PET-MAD-S 1.6 (machine-learned potential) run on Ge2SiN4 (Cc), neutral Si antisite on the Ge site (site 2 of 2), 28-atom cell, chemical potentials of the pure elements finished: formation energy = -2.46 eV
LAK run on AgNO2 (Imm2), sheet, 5 layers finished: calculated smallest direct gap = 1.718 eV
rev-vdW-DF2 run on GeBiSbTe4 (Pm) finished: lattice constant a = 7.486 Å, lattice constant b = 4.315 Å, lattice constant c = 14.07 Å, density = 6.789 g/cm³, mean distance to the nearest neighbour = 2.989 Å, β of the conventional cell = 100.3 °
PBE+D3(BJ) run on Ta2PdS6 (C2/m), Sb substituting for S (site 1 of 3), 1 in 18 finished: density of states within about 0.4 eV of the Fermi level = 0.262 states/eV per atom